Simulation summary

Task: estimate the HSE06 on r²SCAN geometries result for an H atom (of a hydroxyl; nearest O at 0.969 and 2.12 Å; its O has Zn at 1.98 Å (which has 4 O), In at 2.23 Å (6 O), In at 2.27 Å (6 O)) at an O vacancy holding two H (charge +2; as one H on metal and a hydroxyl; the missing O was bonded to 3 In and 1 Zn; nearest metals In at 2.1 Å, In at 2.1 Å, In at 2.6 Å, Zn at 2.9 Å and In at 3.2 Å) in In-Zn-O in the amorphous phase (In:Zn at. ratio 2:1) (remark: such values missed their lab check, which had only other elements; a learned potential made the glass).
Answer: C_Q (e²qQ/h) of ²H 0.292 MHz and quadrupolar asymmetry 0.04

Task: estimate the DFT-r2SCAN result for an H atom (neighbours In at 1.86 Å (which has 6 O), In at 2.11 Å (3 O); nearest O at 2.47 and 2.62 Å) at an O vacancy with one H 2.6 Å away (charge -1; as H on metal; the missing O was bonded to 2 In and 1 Ga; the metals nearest to the vacant site are In at 1.4 Å, In at 1.9 Å, Ga at 2.2 Å, In at 3.4 Å and In at 3.4 Å) in amorphous In-Ga oxide (In:Ga = 2:1) (remark: such values missed their lab check, which had only other elements; a learned potential made the glass; metals trap two of the electrons, and in HSE06 such forms are almost never as stable as charge +1).
Answer: C_Q (e²qQ/h) of ²H 0.040 MHz and quadrupolar asymmetry 0.19

Task: estimate the HSE06 on r²SCAN geometries result for an H atom (of a hydroxyl; nearest O at 0.969 and 2.38 Å; its O has Zn at 1.97 Å (which has 4 O), Zn at 2.02 Å (4 O), Zn at 2.14 Å (4 O)) at interstitial H (charge -1; as a hydroxyl; nearest metals Zn at 2.5 Å, Zn at 2.6 Å, Zn at 2.7 Å, Zn at 2.8 Å and Zn at 2.9 Å) in amorphous In-Zn oxide (In:Zn = 1:2) (remark: such values missed their lab check, which had only other elements; a learned potential made the glass; it may ionize in a larger cell; metals trap two of the electrons, and in HSE06 such forms are almost never as stable as charge +1; includes a lasting rearrangement of the glass).
Answer: C_Q (e²qQ/h) of ²H 0.291 MHz and quadrupolar asymmetry 0.04

Q: What does HSE06 on r²SCAN geometries give for an H atom (neighbours Zn at 1.68 Å (which has 4 O), Zn at 1.73 Å (4 O); nearest O at 2.52 and 2.59 Å) at interstitial H (charge -1; as H on metal; nearest metals Zn at 1.7 Å, Zn at 1.7 Å, Ga at 2.6 Å, Ga at 3.0 Å and Zn at 3.4 Å) in amorphous Ga-Zn oxide (Ga:Zn = 1:1) (remark: such values missed their lab check, which had only other elements; a learned potential made the glass; the structure isn't a minimum in HSE06; usually not the lowest form at this charge; the sign means little, as η is near 1)?
A: The C_Q (e²qQ/h) of ²H is -0.037 MHz and the quadrupolar asymmetry is 0.93.